Simulation summary

crystal; system; theory; remark; quadrupole coupling C_Q of ¹¹⁵In [MHz]
InGaZnO4 in a low-density amorphous state at 5.24 g/cm³; "In atom (bonded to 5 O; 3.69 Å from the defect) at an O vacancy (charge +2; the missing O was bonded to 1 In and 2 Ga; nearest metals Ga at 1.9 Å, Ga at 2.2 Å, In at 2.7 Å, Ga at 3.2 Å and Zn at 3.5 Å)"; HSE06 on r2SCAN geometries; "such values missed their lab check, which had only other elements; a learned potential made the glass"; 184